Computed values

Rb + In system (two neutral atoms in free space), lowest-lying state found, unrestricted orbitals
functional: scalar-relativistic ωB97M-V
remark: unlike r2SCAN's
net unpaired electron count at an internuclear distance of 0.5 Å: 2

Tc + Hg system (two neutral atoms in free space), lowest-lying state found, unrestricted orbitals
functional: scalar-relativistic r²SCAN
net unpaired electron count at an internuclear distance of 1 Å: 3
net unpaired electron count at an internuclear distance of 1.1 Å: 3
net unpaired electron count at an internuclear distance of 1.2 Å: 3
net unpaired electron count at an internuclear distance of 1.3 Å: 3
net unpaired electron count at an internuclear distance of 1.4 Å: 3
net unpaired electron count at an internuclear distance of 1.5 Å: 3

Xe + Lu system (two neutral atoms in free space), lowest-lying state found, unrestricted orbitals
functional: scalar-relativistic r²SCAN
remark: spin-contaminated, so the true ground state's may differ
net unpaired electron count at an internuclear distance of 0.4 Å: 1
net unpaired electron count at an internuclear distance of 0.45 Å: 1
net unpaired electron count at an internuclear distance of 2.2 Å: 1
net unpaired electron count at an internuclear distance of 2.4 Å: 1

Ti + Cs system (two neutral atoms in free space), lowest-lying state found, unrestricted orbitals
functional: scalar-relativistic r²SCAN
net unpaired electron count at an internuclear distance of 1.4 Å: 5
net unpaired electron count at an internuclear distance of 1.5 Å: 5
net unpaired electron count at an internuclear distance of 1.6 Å: 3
net unpaired electron count at an internuclear distance of 1.8 Å: 3
net unpaired electron count at an internuclear distance of 2 Å: 3
net unpaired electron count at an internuclear distance of 2.2 Å: 3

an isolated pair of neutral Na and Cd atoms, lowest electronic state found, spin-unrestricted
functional: scalar-relativistic r²SCAN
net unpaired electron count at an internuclear distance of 1.1 Å: 1
net unpaired electron count at an internuclear distance of 1.2 Å: 1
net unpaired electron count at an internuclear distance of 1.3 Å: 1
net unpaired electron count at an internuclear distance of 1.4 Å: 1
net unpaired electron count at an internuclear distance of 1.5 Å: 1
net unpaired electron count at an internuclear distance of 1.6 Å: 1

I + Ta system (two neutral atoms in free space), lowest-lying state found, unrestricted orbitals
functional: scalar-relativistic LDA
remark: unlike r2SCAN's
net unpaired electron count at an internuclear distance of 0.45 Å: 2
net unpaired electron count at an internuclear distance of 1.5 Å: 2
net unpaired electron count at an internuclear distance of 1.6 Å: 2
net unpaired electron count at an internuclear distance of 1.8 Å: 2
net unpaired electron count at an internuclear distance of 2 Å: 2
net unpaired electron count at an internuclear distance of 2.2 Å: 2

an isolated pair of neutral K and La atoms, lowest electronic state found, spin-unrestricted
functional: scalar-relativistic CCSD(T)
remark: unlike r2SCAN's
net unpaired electron count at an internuclear distance of 1.4 Å: 2
net unpaired electron count at an internuclear distance of 1.5 Å: 2

As + Hg system (two neutral atoms in free space), lowest-lying state found, unrestricted orbitals
functional: scalar-relativistic r²SCAN
net unpaired electron count at an internuclear distance of 0.4 Å: 1
net unpaired electron count at an internuclear distance of 0.45 Å: 1
net unpaired electron count at an internuclear distance of 0.5 Å: 1
net unpaired electron count at an internuclear distance of 0.6 Å: 1
net unpaired electron count at an internuclear distance of 0.7 Å: 1
net unpaired electron count at an internuclear distance of 0.8 Å: 1